First-principles data

optB88-vdW//r2SCAN+rVV10 predicts that an inhibitor layer of methanethiol (bound by MeSH + OH* → CH3S* + H2O) on a-HfO₂ slab with 6.7 surface OH per nm² (slab cell with a surface area of 1.19 nm²) (remark: r2SCAN+rVV10 missed its lab check on layers' densities and losses; one patch of a glass that a learned potential made) has a reaction energy per added molecule from 0 to 0.8 per nm² of 0.07 eV, a reaction energy per added molecule from 0.8 to 1.7 per nm² of 0.12 eV, a reaction energy per added molecule from 1.7 to 2.5 per nm² of -0.17 eV, a reaction energy per added molecule from 2.5 to 3.3 per nm² of 0.26 eV and a reaction energy per added molecule from 3.3 to 4.2 per nm² of 0.66 eV.
r2SCAN meta-GGA predicts that zinc blende ZnO with Li on 16.7% of the cation sites and B on 16.7% of the cation sites (stress-free, one quasi-random Zn32Li8B8O48 cell) (remark: not checked against measurements) has a total energy relative to the wurtzite structure of 0.6 meV per formula unit.
harmonic transition-state theory on RPBE//rev-vdW-DF2 gives the Br-transfer step from adsorbed AlBr₃ to the W(110) surface, AlBr₃* → AlBr₂* + Br* (remark: a bond is so stretched that an adsorbate may be little more than its pieces) a log10(k_rev/s⁻¹) at 300 °C, per site at unit coverages of 5.5.
HSE06 hybrid DFT predicts that Si in an interstitial position in monoclinic ordered Hf₀.₅Zr₀.₅O₂ [P2₁, monoclinic] (ordered alloy, elemental reference states for all atomic chemical potentials) (remark: a lower state may be missing; not checked against measurements) has an energy of defect formation with the Fermi level at the gap centre of 1.01 eV, a favored charge state for the Fermi level at the gap center of 4 e, a formation energy E_f of the defect with charge +4 for a Fermi level at the top of the valence band of -10.48 eV, a formation energy E_f of the defect with charge +2 for a Fermi level at the top of the valence band of -2.42 eV, a formation energy E_f of the defect with charge 0 for a Fermi level at the top of the valence band of 6.21 eV and a formation energy E_f of the defect with charge -2 for a Fermi level at the top of the valence band of 16.01 eV.
DFT-LDA gives Y/Ta co-doped tetragonal HfO₂ (P42/nmc) with 12.5% Y and 12.5% Ta on the cation sites (zero stress, one Hf₂₄Y₄Ta₄O₆₄ special quasirandom structure (SQS)) (remark: the same calculation in r2SCAN+rVV10 missed its lab check) a relative energy with respect to the ferroelectric Pca2_1 phase of 15.0 meV per formula unit.
BEEF-vdW on rev-vdW-DF2 geometries predicts that an ordered monolayer of the carboxylic acid C12H24O2 (R-COOH → RCOO* + ½ H2, R = undecyl) on clean copper (100) surface (remark: this kind of calculation missed its lab check) has a SAM packing density with the lowest energy per adsorbate (3.94 vs 4.51 vs 5.26) of 4.51 molecules/nm².
r2SCAN meta-GGA gives an O atom (bonded to 1 Ga and 3 Zn; 2.63 Å from the defect) at an O vacancy holding two H (charge +2; as one H on metal and a hydroxyl; the missing O was bonded to 1 Ga and 3 Zn; nearest metals Ga at 1.9 Å, Zn at 1.9 Å, Zn at 2.1 Å, Zn at 2.8 Å and Zn at 3.3 Å) in amorphous ternary oxide containing gallium and zinc in a mole ratio of 1 to 2 (remark: such values missed their lab check; a learned potential made the glass) a ¹⁷O quadrupolar coupling constant C_Q of -2.22 MHz and a quadrupole asymmetry parameter η of 0.70.
DFT (PBEsol) gives Ti-doped t-ZrO₂ (P42/nmc, 12.5% Ti on cation sites) (Zr₂₈Ti₄O₆₄ SQS supercell, one configuration, matched to the polar phase's (001) plane at +2% biaxial strain, own lowest-energy orientation) (remark: the same calculation in r2SCAN+rVV10 missed its lab check; the tetragonal cell is distorted, and is tetragonal only on average) a mean static dielectric constant at fixed strain of 39.3, a static ε^S33 in the film frame, with the fourfold axis in the film plane of 45.0, a smallest principal component of the clamped static dielectric tensor of 20.2, an intermediate principal low-frequency dielectric constant at constant strain, ionic plus electronic of 42.5 and a largest principal static εr at constant strain of 55.1.
harmonic transition-state theory on rev-vdW-DF2 predicts that the reaction Ti(CH3CH(CH3)O)(CH3C(CH3)O)* → Ti(CH3CH(CH3)O)* + CH3C(CH3)O* on N/Ti-terminated TiN(100) (remark: this method missed its lab check on barriers) has a log10 of the forward rate coefficient in s⁻¹ at 200 °C of -12.2, a log10 of the forward rate coefficient in s⁻¹ at 300 °C of -7.3, a log10 of the forward rate coefficient in s⁻¹ at 400 °C of -3.9 and a log10(k_rev/s⁻¹) at 300 °C, per site at unit coverages of 10.1.
r2SCAN meta-GGA gives As on Si's site next to N on O's site in alpha-quartz SiO2 [P3221] (in its lowest form at each charge) (remark: not checked against measurements) a trap level Et − Ev (0/+) of 0.79 eV, a ∂(ε(+1/0) − E_VBM)/∂P of 25 meV/GPa and a rate of change with pressure of EC − ET for the (+1/0) level of 69 meV/GPa.
r2SCAN with HSE06 band edges predicts that interstitial P in cubic Y2O3 [Ia-3] (remark: a lower state may be missing) has a zero-phonon energy for hole capture at a centre of charge -1 of 3.33 eV, a relaxation energy E_rel (hole capture, initial charge -1) of 1.25 eV and an emission FWHM at 300 K for hole capture in charge state -1 of 0.68 eV.
rev-vdW-DF2 predicts that CHCHCHC on Rh(111) has a closest C(ads)–Rh(surf) contact of 1.94 angstrom, a length of the longest C-C bond within the adsorbed species of 1.46 angstrom and a max. C-H bond length (adsorbate) of 1.12 angstrom.
HSE06+rVV10 on r2SCAN+rVV10 geometries gives one Ca atom on suspended single-layer 1H-MoS₂ containing one Mo vacancy (remark: not checked against measurements; assumes that the spin changes freely; leaving the opening costs more) an energy barrier for passing through the monolayer from its lowest-energy site of 1.76 eV.
PBE0-D3(BJ)/SMD//B3LYP-D4 gives the aqueous cleavage of the Si-N bond of Si(NH2)F2-N(SiH3)2 (a cluster model of silicon nitride) by acid hydrolysis with H3O⁺ (3 further explicit waters, etchant at 1 mol/L, associative path) (remark: this method missed its lab check) a ΔG(separated reactants → reactant complex) at 25 °C of 22.4 kJ/mol, a Gibbs free energy of the first transition state (Si-O bond formation) relative to the separated reactants at 25 °C of 37.4 kJ/mol, a relative free energy ΔG of the adduct IM1 at 25 °C (separated reactants taken as zero) of -2.1 kJ/mol, a Gibbs free energy of the second intermediate (adduct) relative to the separated reactants at 25 °C of -2.3 kJ/mol, a G(TS3, H transfer) − G(isolated reactants) at 25 °C of 13.1 kJ/mol and a Gibbs free energy of the third intermediate (adduct) relative to the separated reactants at 25 °C of -5.5 kJ/mol.
transition-state theory on optB88-vdW//r2SCAN+rVV10 gives the reaction HfCp(NMe2)3 → C11H22HfN3* + H* (by C-H scission; HfCp(NMe2)3 = (cyclopentadienyl)tris(dimethylamido)hafnium) at a full inhibitor layer of (dimethylamino)trimethylsilane (bound by SiMe3(NMe2) → SiC5H14N* + ½ H2; 1.9 per nm²) on bare Ru(0001) (1.57 nm² cell, gas at 10 Pa) (remark: not checked against measurements; an unconfirmed saddle; the inhibitors move aside, over an unknown barrier; with estimated vibrations) an Arrhenius activation energy Ea with the adsorbed state as initial state, T = 250 °C of 0.64 eV, a log k (base 10, k in s⁻¹) for the surface reaction from the adsorbed state at 250 °C of 2.2, a log10 of the rate constant of the reverse reaction in s⁻¹ at 250 °C of 3.3 and a log10 of the reaction probability per surface collision at 250 °C of -12.7.
ωB97M-V/C-PCM//B3LYP-D4 gives the aqueous cleavage of the W-O bond of WO2(OH)-OWO2OH (a cluster model of WO3) by H2O2 (keeping its O-O bond) (3 further explicit waters, etchant at 1 mol/L, a path on which the metal first binds the new group) (remark: this method missed its lab check; includes the metal's uptake of water; the metal may hold too few waters; forms with a further bridge, which can be much lower, were left out) a ΔG(separated reactants → reactant complex) at 25 °C of -55.0 kJ/mol, a Gibbs free energy of the first transition state (W-O bond formation) relative to the separated reactants at 25 °C of -15.6 kJ/mol, a Gibbs energy change at 25 °C from the separated reactants to the first intermediate (bond uncleaved, metal bearing a new group other than water) of -45.0 kJ/mol, a TS2 free energy referenced to the free reactants (H-transfer step, T = 25 °C) of 6.4 kJ/mol, a Gibbs free energy of the second intermediate (bond intact, new non-water ligand on the metal) relative to the separated reactants at 25 °C of -5.1 kJ/mol and a Gibbs free energy change from the isolated reactants to transition state 3 (tungsten–oxygen bond scission) at 25 °C of 23.8 kJ/mol.